First-principles data

* Zn3BeSe4 (#215), temperature: 100: r²SCAN c-axis κ_lat at 100 K from first-principles Boltzmann transport (r²SCAN) 61.48 W/(m K)